Calculated properties

Task: estimate the r2SCAN result for BaMgO2 [R-3m, rhombohedral].
Answer: incompressibility 99 GPa